Calculated properties

According to r2SCAN, orthorhombic CmRhIr [#74] has a main component V_zz of the EFG tensor at Ir of -21.2 ×10²¹ V/m², a η_Q(Ir) of 0.17, a magnitude of e²qQ/h at the Ir site of 419 MHz and a highest pure quadrupole resonance frequency of iridium of 210 MHz. According to r2SCAN, trigonal Mo3OsBe8 [#156] has a main component V_zz of the EFG tensor at Os of -3.68 ×10²¹ V/m², a η_Q(Os) of 0.00, a magnitude of e²qQ/h at the Os site of 76.6 MHz and a highest pure quadrupole resonance frequency of osmium of 38.3 MHz. At the r2SCAN level, rhombohedral ordered Ga0.5Al0.5O [#166] shows a main component V_zz of the EFG tensor at Al of 0.87 ×10²¹ V/m². At the r2SCAN level, monoclinic V4Ru5Ir [#12] shows a main component V_zz of the EFG tensor at Ir of -12.4 ×10²¹ V/m², a η_Q(Ir) of 0.52, a magnitude of e²qQ/h at the Ir site of 244 MHz and a highest pure quadrupole resonance frequency of iridium of 128 MHz.